Relaxed structures from a DFT study of these cases:
- interstitial C in Al3Zr (Pm-3m)
- interstitial C next to a vacancy of Zr in Al3Zr (Pm-3m)
- interstitial C next to a vacancy of Al in Al3Zr (Pm-3m)

They can include metastable forms and reference structures, such as a clean host or a free molecule. Learned potentials proposed many of the starting structures, and made any amorphous part.

A periodic cell (Al162CZr54), relaxed in r2SCAN:
217
Lattice="12.2604 0 12.2604 0 12.2604 12.2604 0 -12.2604 12.2604" pbc="T T T"
Al 0 -2.023 2.043
C 0 0 2.043
Al 2.023 0 2.043
Al 0 2.023 2.043
Zr 0 -4.071 4.088
Al 2.049 -2.049 4.127
Zr 4.071 0 4.088
Al 2.049 2.049 4.127
Zr 0 4.071 4.088
Zr 0 0 4.262
Al 0 -6.12 6.123
Al 2.043 -4.09 6.14
Al 4.09 -2.043 6.14
Al 6.12 0 6.123
Al 4.09 2.043 6.14
Al 2.043 4.09 6.14
Al 0 6.12 6.123
Al 0 -2.062 6.19
Al 2.062 0 6.19
Al 0 2.062 6.19
Zr 0 -4.095 8.193
Al 2.05 -2.05 8.204
Zr 0 0 8.218
Zr 4.095 0 8.193
Al 2.05 2.05 8.204
Zr 0 4.095 8.193
Al 0 -6.14 10.224
Al 4.086 -6.132 10.219
Al 2.046 -4.092 10.227
Al 6.132 -4.086 10.219
Al 0 -2.048 10.237
Al 4.092 -2.046 10.227
Al 2.048 0 10.237
Al 6.14 0 10.224
Al 0 2.048 10.237
Al 4.092 2.046 10.227
Al 2.046 4.092 10.227
Al 6.132 4.086 10.219
Al 0 6.14 10.224
Al 4.086 6.132 10.219
Zr 0 -8.189 12.259
Zr 4.087 -8.174 12.26
Al 2.042 -6.137 12.264
Al 6.13 -6.13 12.265
Zr 0 -4.093 12.268
Zr 4.09 -4.09 12.264
Zr 8.174 -4.087 12.26
Al 2.046 -2.046 12.268
Al 6.137 -2.042 12.264
Zr 0 0 12.272
Zr 4.093 0 12.268
Zr 8.189 0 12.259
Al 2.046 2.046 12.268
Al 6.137 2.042 12.264
Zr 0 4.093 12.268
Zr 4.09 4.09 12.264
Zr 8.174 4.087 12.26
Al 2.042 6.137 12.264
Al 6.13 6.13 12.265
Zr 0 8.189 12.259
Zr 4.087 8.174 12.26
Al 4.058 -10.216 14.304
Al 2.045 -8.202 14.304
Al 6.126 -8.176 14.304
Al 0 -6.146 14.304
Al 4.084 -6.134 14.304
Al 8.176 -6.126 14.304
Al 2.045 -4.092 14.304
Al 6.134 -4.084 14.304
Al 10.216 -4.058 14.304
Al 0 -2.047 14.304
Al 4.092 -2.045 14.304
Al 8.202 -2.045 14.304
Al 2.047 0 14.304
Al 6.146 0 14.304
Al 10.237 0 14.304
Al 0 2.047 14.304
Al 4.092 2.045 14.304
Al 8.202 2.045 14.304
Al 2.045 4.092 14.304
Al 6.134 4.084 14.304
Al 10.216 4.058 14.304
Al 0 6.146 14.304
Al 4.084 6.134 14.304
Al 8.176 6.126 14.304
Al 2.045 8.202 14.304
Al 6.126 8.176 14.304
Al 4.058 10.216 14.304
Al 6.123 -10.218 16.343
Zr 4.087 -8.174 16.347
Zr 8.17 -8.17 16.343
Al 2.042 -6.137 16.343
Al 6.13 -6.13 16.343
Al 10.218 -6.123 16.343
Zr 0 -4.093 16.339
Zr 4.09 -4.09 16.343
Zr 8.174 -4.087 16.347
Al 2.046 -2.046 16.339
Al 6.137 -2.042 16.343
Zr 0 0 16.335
Zr 4.093 0 16.339
Zr 8.189 0 16.348
Al 2.046 2.046 16.339
Al 6.137 2.042 16.343
Zr 0 4.093 16.339
Zr 4.09 4.09 16.343
Zr 8.174 4.087 16.347
Al 2.042 6.137 16.343
Al 6.13 6.13 16.343
Al 10.218 6.123 16.343
Zr 4.087 8.174 16.347
Zr 8.17 8.17 16.343
Al 6.123 10.218 16.343
Al 10.212 -2.049 16.387
Al 10.212 2.049 16.387
Al 8.168 -10.214 18.38
Al 6.129 -8.175 18.388
Al 10.214 -8.168 18.38
Al 4.086 -6.132 18.388
Al 8.175 -6.129 18.388
Al 2.046 -4.092 18.38
Al 6.132 -4.086 18.388
Al 10.218 -4.09 18.401
Al 0 -2.048 18.371
Al 4.092 -2.046 18.38
Al 8.17 -2.043 18.401
Al 2.048 0 18.371
Al 6.14 0 18.384
Al 0 2.048 18.371
Al 4.092 2.046 18.38
Al 8.17 2.043 18.401
Al 2.046 4.092 18.38
Al 6.132 4.086 18.388
Al 10.218 4.09 18.401
Al 4.086 6.132 18.388
Al 8.175 6.129 18.388
Al 6.129 8.175 18.388
Al 10.214 8.168 18.38
Al 8.168 10.214 18.38
Al 10.199 0 18.451
Al 6.13 -10.214 20.434
Zr 4.093 -8.167 20.44
Zr 8.167 -8.167 20.428
Al 2.046 -6.13 20.434
Al 6.13 -6.13 20.434
Al 10.214 -6.13 20.434
Zr 0 -4.095 20.414
Zr 4.093 -4.093 20.428
Zr 8.167 -4.093 20.44
Al 2.05 -2.05 20.404
Al 6.13 -2.046 20.434
Zr 0 0 20.389
Zr 4.095 0 20.414
Al 6.13 2.046 20.434
Al 2.05 2.05 20.404
Zr 0 4.095 20.414
Zr 4.093 4.093 20.428
Zr 8.167 4.093 20.44
Al 2.046 6.13 20.434
Al 6.13 6.13 20.434
Al 10.214 6.13 20.434
Zr 4.093 8.167 20.44
Zr 8.167 8.167 20.428
Al 6.13 10.214 20.434
Al 10.21 -2.05 20.464
Zr 8.165 0 20.454
Al 10.21 2.05 20.464
Al 0 -2.062 22.417
Al 2.062 0 22.417
Al 0 2.062 22.417
Al 8.17 -10.218 22.467
Al 10.218 -8.17 22.467
Al 8.175 -6.132 22.479
Al 2.043 -4.09 22.467
Al 6.129 -4.086 22.479
Al 10.214 -4.092 22.487
Al 4.09 -2.043 22.467
Al 8.168 -2.046 22.487
Al 6.12 0 22.484
Al 10.212 0 22.497
Al 4.09 2.043 22.467
Al 8.168 2.046 22.487
Al 2.043 4.09 22.467
Al 6.129 4.086 22.479
Al 10.214 4.092 22.487
Al 8.175 6.132 22.479
Al 10.218 8.17 22.467
Al 8.17 10.218 22.467
Zr 0 0 24.346
Al 10.212 -10.212 24.481
Al 10.218 -6.137 24.525
Zr 8.17 -4.09 24.524
Al 2.049 -2.049 24.481
Al 6.123 -2.042 24.525
Al 10.214 -2.046 24.529
Zr 4.071 0 24.52
Zr 8.167 0 24.529
Al 2.049 2.049 24.481
Al 6.123 2.042 24.525
Al 10.214 2.046 24.529
Zr 8.17 4.09 24.524
Al 10.218 6.137 24.525
Al 10.212 10.212 24.481
Al 10.215 -4.092 26.564
Al 8.168 -2.045 26.564
Al 6.114 0 26.564
Al 10.214 0 26.564
Al 8.168 2.045 26.564
Al 10.215 4.092 26.564
Al 10.214 -2.046 28.6
Zr 8.167 0 28.6
Al 10.214 2.046 28.6
Al 10.212 0 30.631
Al 10.21 -2.05 32.664
Zr 8.165 0 32.675
Al 10.21 2.05 32.664
Al 10.199 0 34.678

A periodic cell (Al162CZr53), relaxed in r2SCAN:
216
Lattice="12.2604 0 12.2604 0 12.2604 12.2604 0 -12.2604 12.2604" pbc="T T T"
Al 0 -1.981 1.986
Al 0 1.921 1.976
Zr 0 -4.089 4.087
Al 2.038 -2.04 4.086
Zr 0 -0.007 4.101
Al 0 -6.137 6.139
Al 0 -2.045 6.128
Al 2.05 0 6.13
Al 0 2.045 6.117
Al 4.084 2.043 6.129
Al 2.041 4.082 6.123
Al 0 6.124 6.122
Zr 0 -8.19 8.195
Al 2.039 -6.134 8.174
Zr 0 -4.078 8.173
Al 2.045 -2.04 8.172
Zr 0 0.005 8.167
Zr 4.088 0 8.172
Al 2.044 2.043 8.173
Al 6.131 2.043 8.176
Zr 0 4.081 8.171
Zr 4.085 4.083 8.176
Al 2.041 6.128 8.175
Zr 0 8.172 8.173
Al 2.036 -8.164 10.224
Al 0 -6.099 10.211
Al 4.086 -6.134 10.221
Al 2.047 -4.069 10.213
Al 0 -2.029 10.214
Al 4.088 -2.04 10.216
Al 8.174 -2.04 10.223
Al 2.045 0.006 10.216
Al 6.13 0 10.211
Al 0 2.045 10.216
Al 4.088 2.043 10.216
Al 2.043 4.087 10.218
Al 6.137 4.082 10.22
Al 0 6.13 10.213
Al 4.085 6.128 10.219
Al 2.032 8.182 10.228
C 0 -10.385 12.26
Zr 4.065 -8.19 12.26
Zr 0 -8.055 12.26
Al 2.05 -6.099 12.26
Al 6.122 -6.137 12.26
Zr 4.087 -4.078 12.26
Zr 8.173 -4.089 12.26
Zr 0 -4.05 12.26
Al 2.046 -2.029 12.26
Al 6.132 -2.045 12.26
Al 10.274 -1.981 12.26
Zr 0 0.011 12.26
Zr 4.094 0.005 12.26
Zr 8.16 -0.007 12.26
Al 10.284 1.921 12.26
Al 2.044 2.045 12.26
Al 6.144 2.045 12.26
Zr 0 4.09 12.26
Zr 4.09 4.081 12.26
Al 2.047 6.13 12.26
Al 6.139 6.124 12.26
Zr 0 8.174 12.26
Zr 4.087 8.172 12.26
Al 4.053 -10.236 14.299
Al 2.036 -8.164 14.297
Al 6.123 -8.178 14.301
Al 0 -6.099 14.31
Al 4.086 -6.134 14.299
Al 2.047 -4.069 14.307
Al 6.131 -4.091 14.303
Al 0 -2.029 14.307
Al 4.088 -2.04 14.305
Al 8.174 -2.04 14.298
Al 2.045 0.006 14.305
Al 6.13 0 14.31
Al 10.237 -0.048 14.283
Al 0 2.045 14.305
Al 4.088 2.043 14.304
Al 8.208 2.024 14.299
Al 2.043 4.087 14.303
Al 6.137 4.082 14.301
Al 0 6.13 14.307
Al 4.085 6.128 14.302
Al 8.174 6.126 14.299
Al 2.032 8.182 14.293
Al 6.13 8.169 14.303
Al 2.023 12.213 14.283
Al 2.038 -10.236 16.313
Al 6.129 -10.217 16.344
Zr 0 -8.19 16.325
Zr 4.082 -8.187 16.342
Al 2.039 -6.134 16.347
Al 6.13 -6.134 16.341
Zr 0 -4.078 16.347
Zr 4.088 -4.089 16.349
Zr 8.177 -4.089 16.343
Al 2.045 -2.04 16.348
Al 6.13 -2.049 16.347
Al 10.223 -2.04 16.347
Zr 4.088 0 16.348
Al 2.044 2.043 16.348
Al 6.131 2.043 16.344
Al 10.222 2.024 16.313
Zr 4.085 4.083 16.345
Zr 8.178 4.074 16.342
Al 2.041 6.128 16.346
Al 6.131 6.126 16.341
Al 10.221 6.126 16.347
Zr 4.083 8.171 16.343
Zr 8.172 8.172 16.349
Al 6.131 10.212 16.347
Zr 0 0.005 16.354
Zr 8.165 -0.005 16.356
Zr 0 4.081 16.35
Zr 4.095 12.255 16.356
Al 8.176 -10.217 18.391
Al 6.13 -8.179 18.391
Al 10.22 -8.178 18.398
Al 4.08 -6.134 18.39
Al 8.18 -6.134 18.391
Al 2.043 -4.091 18.391
Al 6.13 -4.089 18.391
Al 10.218 -4.091 18.39
Al 0 -2.045 18.393
Al 4.087 -2.049 18.39
Al 8.174 -2.049 18.391
Al 2.05 0 18.39
Al 6.13 -0.003 18.391
Al 10.211 0 18.391
Al 0 2.045 18.404
Al 4.084 2.043 18.391
Al 8.176 2.043 18.39
Al 2.041 4.082 18.398
Al 6.13 4.081 18.391
Al 10.22 4.082 18.383
Al 4.08 6.126 18.391
Al 8.18 6.126 18.39
Al 2.043 8.169 18.39
Al 6.13 8.172 18.391
Al 10.218 8.169 18.391
Al 4.087 10.212 18.391
Al 8.174 10.212 18.39
Al 6.13 12.258 18.391
Zr 8.178 -8.187 20.439
Al 6.131 -6.134 20.44
Al 10.221 -6.134 20.434
Zr 4.083 -4.089 20.438
Zr 8.172 -4.089 20.432
Al 2.038 -2.04 20.434
Al 6.131 -2.049 20.434
Al 10.216 -2.04 20.433
Zr 0 -0.007 20.42
Zr 4.095 -0.005 20.425
Zr 8.172 0 20.433
Al 6.129 2.043 20.437
Al 10.216 2.043 20.433
Zr 4.082 4.074 20.439
Zr 8.176 4.083 20.436
Al 6.13 6.126 20.44
Al 10.219 6.128 20.436
Zr 4.088 8.172 20.432
Zr 8.177 8.171 20.438
Al 6.13 10.212 20.434
Zr 8.165 12.255 20.425
Al 10.222 -10.236 20.468
Al 2.038 2.024 20.468
Al 8.208 -10.236 22.483
Al 10.224 -8.164 22.484
Al 8.174 -6.134 22.482
Al 6.13 -4.091 22.478
Al 10.213 -4.069 22.474
Al 0 -1.981 22.534
Al 4.086 -2.04 22.483
Al 8.172 -2.04 22.476
Al 2.023 -0.048 22.498
Al 6.13 0 22.471
Al 10.216 0.006 22.476
Al 0 1.921 22.545
Al 4.053 2.024 22.483
Al 8.173 2.043 22.477
Al 6.123 4.082 22.48
Al 10.218 4.087 22.478
Al 8.175 6.128 22.48
Al 6.131 8.169 22.478
Al 10.228 8.182 22.488
Al 10.237 12.213 22.498
Zr 8.195 -8.19 24.521
Al 10.211 -6.099 24.521
Zr 8.173 -4.078 24.521
Al 1.986 -1.981 24.521
Al 6.128 -2.045 24.521
Al 10.214 -2.029 24.521
Zr 4.101 -0.007 24.521
Zr 8.167 0.005 24.521
Al 1.976 1.921 24.521
Al 6.117 2.045 24.521
Al 10.216 2.045 24.521
Zr 8.171 4.081 24.521
Al 10.213 6.13 24.521
Al 10.224 -8.164 26.557
Al 10.213 -4.069 26.568
Al 4.086 -2.04 26.558
Al 8.172 -2.04 26.565
Al 6.13 0 26.57
Al 10.216 0.006 26.565
Al 8.173 2.043 26.565
Al 10.218 4.087 26.564
Al 8.175 6.128 26.562
Al 10.228 8.182 26.553
Al 10.216 -2.04 28.609
Zr 8.172 0 28.609
Al 10.216 2.043 28.609
Zr 8.176 4.083 28.605
Al 10.219 6.128 28.606
Al 10.211 0 30.651
Al 10.223 -2.04 32.695

A periodic cell (Al161CZr54), relaxed in r2SCAN:
216
Lattice="12.2604 0 12.2604 0 12.2604 12.2604 0 -12.2604 12.2604" pbc="T T T"
C 0 -0.068 2.043
Zr 0 -4.088 4.093
Al 2.051 -2.058 4.13
Zr 4.055 0.007 4.074
Al 2.018 2.06 4.136
Zr 0 4.096 4.118
Zr 0 -0.032 4.22
Al 0 -6.128 6.128
Al 2.046 -4.094 6.141
Al 4.089 -2.04 6.136
Al 6.116 0.002 6.12
Al 4.08 2.043 6.134
Al 2.045 4.091 6.143
Al 0 6.126 6.128
Al 0 -2.067 6.184
Al 2.06 -0.003 6.183
Al 0 2.059 6.162
Zr 0 -4.097 8.191
Al 2.049 -2.048 8.201
Al 6.13 -2.044 8.174
Zr 0 0.004 8.202
Zr 4.097 0 8.192
Al 2.049 2.048 8.2
Al 6.13 2.044 8.174
Zr 0 4.092 8.188
Al 2.047 6.13 8.177
Al 0 -6.134 10.219
Al 4.088 -6.132 10.219
Al 2.046 -4.087 10.226
Al 6.132 -4.085 10.22
Al 0 -2.047 10.233
Al 4.092 -2.045 10.227
Al 8.171 -2.04 10.211
Al 2.046 -0.001 10.233
Al 6.144 0.002 10.227
Al 0 2.047 10.233
Al 4.091 2.045 10.226
Al 2.045 4.088 10.225
Al 6.134 4.085 10.22
Al 0 6.132 10.219
Al 4.088 6.132 10.218
Zr 0 -8.164 12.229
Zr 4.086 -8.171 12.262
Al 2.042 -6.139 12.268
Al 6.128 -6.131 12.263
Zr 0 -4.096 12.27
Zr 4.089 -4.09 12.265
Zr 8.172 -4.089 12.262
Al 2.045 -2.046 12.266
Al 6.143 -2.039 12.267
Zr 0 0.001 12.27
Zr 4.095 0 12.268
Zr 8.205 0.007 12.273
Al 2.046 2.045 12.267
Al 6.14 2.043 12.264
Zr 0 4.092 12.268
Zr 4.089 4.089 12.262
Zr 8.175 4.089 12.262
Al 2.045 6.132 12.261
Al 6.132 6.129 12.263
Zr 0 8.173 12.254
Zr 4.089 8.171 12.262
Al 1.962 -12.142 14.304
Al 4.086 -10.201 14.304
Al 2.003 -8.246 14.304
Al 6.129 -8.172 14.304
Al 0 -6.177 14.304
Al 4.074 -6.139 14.304
Al 8.174 -6.129 14.304
Al 2.045 -4.088 14.304
Al 6.134 -4.083 14.304
Al 10.213 -4.071 14.304
Al 0 -2.048 14.304
Al 4.092 -2.045 14.304
Al 8.221 -2.039 14.304
Al 2.047 0.001 14.304
Al 6.152 -0.001 14.304
Al 10.298 0.118 14.304
Al 0 2.046 14.304
Al 4.093 2.045 14.304
Al 8.174 2.059 14.304
Al 10.258 4.014 14.304
Al 2.046 4.089 14.304
Al 6.131 4.089 14.304
Al 0 6.141 14.304
Al 4.087 6.131 14.304
Al 2.048 8.19 14.304
Al 6.126 8.177 14.304
Al 0 10.186 14.304
Al 4.039 10.221 14.304
Al 6.121 -10.217 16.344
Zr 4.086 -8.171 16.345
Zr 8.171 -8.172 16.345
Al 2.042 -6.139 16.34
Al 6.128 -6.131 16.345
Al 10.215 -6.128 16.347
Zr 0 -4.096 16.337
Zr 4.089 -4.09 16.343
Zr 8.172 -4.089 16.346
Al 2.045 -2.046 16.342
Al 6.143 -2.039 16.341
Zr 0 0.001 16.337
Zr 4.095 0 16.339
Zr 8.205 0.007 16.334
Al 2.046 2.045 16.341
Al 6.14 2.043 16.344
Zr 0 4.092 16.339
Zr 4.089 4.089 16.345
Zr 8.175 4.089 16.345
Al 2.045 6.132 16.347
Al 6.132 6.129 16.345
Al 10.219 6.121 16.34
Zr 4.089 8.171 16.346
Zr 8.171 8.17 16.343
Al 6.118 10.222 16.341
Al 10.209 -2.058 16.391
Al 10.242 2.06 16.396
Al 6.126 -8.175 18.387
Al 4.088 -6.132 18.389
Al 8.172 -6.129 18.39
Al 2.046 -4.087 18.382
Al 6.132 -4.085 18.388
Al 10.215 -4.094 18.401
Al 0 -2.047 18.374
Al 4.092 -2.045 18.38
Al 8.171 -2.04 18.397
Al 2.046 -0.001 18.374
Al 6.144 0.002 18.38
Al 10.201 -0.003 18.443
Al 0 2.047 18.374
Al 4.091 2.045 18.381
Al 8.181 2.043 18.394
Al 2.045 4.088 18.383
Al 6.134 4.085 18.387
Al 10.215 4.091 18.403
Al 4.088 6.132 18.39
Al 8.172 6.129 18.389
Al 6.128 8.175 18.388
Zr 4.094 -8.169 20.441
Zr 8.167 -8.169 20.427
Al 6.13 -6.13 20.434
Al 10.213 -6.13 20.431
Zr 0 -4.097 20.417
Zr 4.095 -4.091 20.427
Zr 8.166 -4.091 20.441
Al 2.049 -2.048 20.407
Al 6.13 -2.044 20.434
Zr 0 0.004 20.405
Zr 4.097 0 20.415
Al 2.049 2.048 20.408
Al 6.13 2.044 20.434
Zr 0 4.092 20.419
Zr 4.094 4.091 20.427
Zr 8.167 4.091 20.441
Al 2.047 6.13 20.431
Al 6.13 6.131 20.434
Al 10.213 6.13 20.437
Zr 4.095 8.17 20.441
Zr 8.166 8.17 20.427
Al 10.212 -2.048 20.461
Zr 8.164 0 20.453
Al 10.211 2.048 20.46
Al 0 -2.067 22.423
Al 2.06 -0.003 22.425
Al 0 2.059 22.446
Al 8.181 -10.218 22.474
Al 10.215 -8.169 22.465
Al 8.172 -6.132 22.479
Al 2.046 -4.094 22.467
Al 6.128 -4.085 22.48
Al 10.214 -4.087 22.486
Al 4.089 -2.04 22.471
Al 8.169 -2.045 22.488
Al 6.116 0.002 22.488
Al 10.214 -0.001 22.493
Al 4.08 2.043 22.474
Al 8.169 2.045 22.487
Al 2.045 4.091 22.465
Al 6.126 4.085 22.481
Al 10.216 4.088 22.485
Al 8.172 6.132 22.478
Al 10.215 8.167 22.467
Zr 0 -0.032 24.388
Al 10.242 -10.201 24.472
Al 10.219 -6.139 24.528
Zr 8.171 -4.09 24.525
Al 2.051 -2.058 24.477
Al 6.118 -2.039 24.527
Al 10.215 -2.046 24.526
Zr 4.055 0.007 24.533
Zr 8.166 0 24.528
Al 6.121 2.043 24.524
Al 10.215 2.045 24.527
Al 2.018 2.06 24.472
Zr 8.171 4.089 24.523
Al 10.215 6.132 24.521
Al 10.209 10.203 24.477
Al 8.186 -6.139 26.564
Al 10.215 -4.088 26.564
Al 8.169 -2.045 26.564
Al 6.108 -0.001 26.564
Al 10.213 0.001 26.564
Al 8.167 2.045 26.564
Al 10.214 4.089 26.564
Al 10.215 -2.046 28.602
Zr 8.166 0 28.6
Al 10.215 2.045 28.601
Al 10.214 -4.087 30.642
Al 8.169 -2.045 30.641
Al 10.214 -0.001 30.635
Al 8.169 2.045 30.642
Al 10.216 4.088 30.643
Al 10.212 -2.048 32.667
Zr 8.164 0 32.676
Al 10.211 2.048 32.668
Al 10.201 -0.003 34.685
